{"formula": "Ni3Sn-type MoRh3", "xc": "HISS", "electronic density of states near the Fermi level (within about 0.4 eV) [states/eV per atom]": 0.593}
{"formula": "La2Ir4GeAs3", "sg": "P-4m2", "case": "neutral As interstitial, 30-atom cell", "xc": "r²SCAN+SOC", "electronic density of states near the Fermi level (within about 0.4 eV) [states/eV per atom]": 0.473}
{"formula": "Sc6ZnSe5", "sg": "C2/m", "xc": "DFT-HSE06", "electronic density of states near the Fermi level (within about 0.4 eV) [states/eV per atom]": 0.313}
{"formula": "hexagonal ScZrPd4Ga2", "sg": "P-6m2, #187", "case": "Au on the Pd site (next to 3 Ga, 4 Pd, 3 Sc and 1 Zr), sublattice concentration 1/16", "xc": "DFT-r2SCAN", "electronic density of states near the Fermi level (within about 0.4 eV) [states/eV per atom]": 0.522}